Calculated properties

Within HSE06 hybrid DFT, interstitial H near the interface of SiO2 on Si(110) (5.2 Å into the amorphous SiO2 from interface 2, bonded to 1 O at charge +1, bonded to 1 Si at charge -1) (remark: one site in one model; a metastable level; a lower state of another sort isn't counted; its depth differs with its charge; this method missed its lab check) is found to have a 0/-1 trap level above the silicon valence band edge of 0.64 eV, a depth of the (0/-1) transition level below the Si conduction band edge of 0.49 eV, a thermodynamic charge-state transition energy (0/-1) measured from the valence band top of amorphous SiO2 of 4.23 eV and a trap depth below the conduction band of amorphous SiO2, 0/-1 transition of 3.24 eV.